Computed values

beta-AlLi in Fd-3m, no. 227 was studied in PBEsol, where its heat of formation equals -0.2 eV per atom. Experimentally, it has a formation enthalpy of -13 kcal/mol, or -0.282 eV/atom (298 K).

As2In5P2Sb in R3m, no. 160 was studied in PET-OMAD-S (machine-learned potential), where its isotropic shear modulus μ (Hill approximation) equals 24.81 GPa, its Young's modulus (Voigt–Reuss–Hill average) equals 64.49 GPa, its elastic tensor component C11 equals 89.85 GPa, its elastic tensor component C12 equals 37.15 GPa, its elastic tensor component C13 equals 31.93 GPa and its elastic tensor component C33 equals 101.7 GPa.

NiPdPt2Si4 in Pm, no. 6 (at a pressure of 16 GPa) was studied in MACE-MPA-0 (machine-learned potential), where its volume per atom equals 13 Å³/atom.

Within non-SCC DFTB (tight binding), moganite (O2Si) ([001] axis strained uniaxially by +1%) is found to have a strain energy of 0.197 meV atom⁻¹ and a uniaxial normal stress (compression negative) of 0.498 GPa.

Bi2GaInO6 in P-6m2, no. 187 (at a pressure of 1.5 GPa) was studied in PBE, where its electron band mass equals 0.39 m_0.

Within PBE+D3(BJ), HfS6Sn2 in C2/m, no. 12 is found to have a theoretical bandgap energy of 0.5 eV.

Cd2PbSSe2 in P-3m1, no. 164 (+3.6% equibiaxial strain in (0001)) was studied in PBE, where its strain energy equals 16.79 meV atom⁻¹ and its mean in-plane stress σ_∥ (positive = tensile) equals 2.938 GPa.

orthorhombic FeS2 was studied in r²SCAN, where its hole effective mass (harmonic mean over directions) equals 0.822 m_0.

Within PBEsol, AsMgNa in P4/nmm, no. 129 (-0.75% equibiaxial strain in (001)) (remark: without LO-TO splitting) is found to have a highest optical phonon frequency at Γ of 312 cm⁻¹.

Within revPBE, AlAs3Ga2 in Imm2, no. 44 (+2% equibiaxial strain in (001), other strain components zero) is found to have an electron band mass of 0.05 m_0.

Ge3Pb2C3 in P3m1 was studied in PET-OMat-S (machine-learned potential), where its lowest zone-center optical phonon frequency (negative if imaginary) equals 31.39 cm⁻¹.

Be2InN2Cl in P-6m2 was studied in PBEsol, where its electron band mass equals 0.25 m_0.

Within WC, CaMgNH in I-4m2 (on the lattice of CaMgNF) is found to have a theoretical minimum direct energy gap of 1.843 eV.

Within r²SCAN, an isolated sheet of S2Zr (uniaxial strain of +4% parallel to the shortest primitive vector, no Poisson relaxation) is found to have an electron affinity χ of 5.1 eV.

Ba2IrO6Ta in P4/mmm, no. 123 (+4.5% equibiaxial strain in (001), other strain components zero) was studied in LDA, where its D(E) averaged from about 0.2 eV below to about 0.2 eV above E_F equals 0.440 states/eV per atom, its strain energy equals 70.50 meV atom⁻¹ and its mean in-plane stress σ_∥ (positive = tensile) equals 16.61 GPa.

Sn3PtS8 in P-3m1 (on the lattice of Sn3PtSe8) was studied in HSEsol, where its theoretical minimum direct energy gap equals 1.272 eV.